Compound & Symmetry & System & Theory & Mean atomic volume [Å^3/atom] \\
\hline
Pb2Tl2S3 & C2/m & under biaxial strain of -2% in the (001) plane & rVV10 & 28.6 \\